Simulation summary

r²SCAN+rVV10 gives Ga2B2N3P (P3m1) a mean density of states in a window of roughly ±0.2 eV centred on E_F of 0.127 states/eV per atom.